Computed values

Crystal & System & Theory & Remark & Transition level below conduction band (0/-1) [eV] & Transition level below conduction band (-1/-2) [eV] & Transition level above valence band (0/-1) [eV] & Transition level above valence band (-1/-2) [eV] \\
\hline
oxygen interstitial in low-density a-InGaZnO4 with a density of 5.24 g cm⁻³ & where the defect of charge 0 is a peroxide species, first O coordinated to Ga at 1.86 Å and In at 2.18 Å, second to Zn at 2.02 Å and In at 2.18 Å & r²SCAN & a learned potential made the glass; not checked against measurements, and a related check on crystals missed; a single hole may be bound too weakly; one site in one model & 0.54 & 0.93 & 0.81 & 0.42 \\